{"compound": "calcium dicarbide", "space_group": "Cmcm", "system": "(001) face, 9.5 Å thick", "method": "GGA-PBE", "ionization potential [eV]": 2.18}